Simulation summary

| Crystal | Symmetry | Case | Method | Remark | Result |
|---|---|---|---|---|---|
| Sn2HfCa3N6 | C2/m | - | LDA | doubtful: it includes the strain energy of another functional's geometry | enthalpy of formation -1.14 eV/atom |
| Zr4S7Se | P3m1 | Ta substituting for Zr (site 2 of 4), 1 in 12 | r2SCAN+D3(BJ) | doubtful: the moment doesn't fit the electron count, so bands are partly filled on this k-mesh | net spin magnetic moment per cell 0.601 μ_B; largest on-site spin moment 0.186 μ_B |
| Pd3Te2(100) surface | Cmcm | 7.8 Å thin film | GGA-PBEsol | - | work function Φ 4.70 eV |
| ordered Mg0.5Cd0.5S | - | (010) surface slab, ~13 Å thick, outermost Mg replaced by Hg | r²SCAN | doubtful | work function Φ 4.99 eV |
| Ga2AuAgZrMg2 | P2/m | - | GGA-PBEsol | - | optical reflectance for 589 nm light 50.05 %; 589 nm refractive index 3.469; 193 nm refractive index 0.856; imaginary part of the refractive index at 193 nm 1.909 |
| FeNaFr2Cl6 | Fm-3m | Ti replacing Fe, 1 in every 4 substituted | SCAN0 | - | computed occupied-unoccupied gap 1.455 eV; net spin magnetic moment per cell 14 μ_B; largest on-site spin moment 4.034 μ_B |
| GaIn4As2N3 | C2/m | - | LDA | - | electronic density of states near the Fermi level (within about 0.4 eV) 0.219 states/eV per atom |
| AgPt(10-10) surface | P-3m1 | 9.6 Å thin film | r2SCAN+SOC | doubtful: the cells may differ in a second way, such as a distortion that only some of them made, so their differences needn't come from the stated change | electronic density of states near the Fermi level (within about 0.2 eV) 0.686 states/eV per atom |
| Ga2Ni5Sb | I4/mmm | - | GGA-PBEsol | - | bulk modulus K 182 GPa |
| Y2S2Se(100) surface | Immm | 12.0 Å thin film | LDA | - | surface energy γ 1.16 J/m^2 |
| bcc Mo | - | substitutional Zr atom, 1 in every 32 substituted | LDA | - | electronic density of states near the Fermi level (within about 0.4 eV) 0.632 states/eV per atom |
| AuCo2Zr2(100) surface | P4/mbm | 10.3 Å thin film | r2SCAN+rVV10 | - | work function Φ 3.71 eV |